rhombohedral Sb4Te3 in R-3m, +1.8% shear deformation between [11-20] and [0001] by r2SCAN => energy relative to the unstrained cell 0.697 meV/atom, shear stress 0.368 GPa
K2Sc2Bi2S in I4/mmm by r2SCAN+rVV10 => density of states within about 0.2 eV of the Fermi level 0.179 states/eV per atom
tetragonal VRuCo2 in P4/mmm by HSE06 => calculated band gap 0.00 eV
tetragonal CaIn2Sb in P4/mmm, at 3 GPa by r2SCAN => density 6.427 g/cm³, change in volume -6.819 %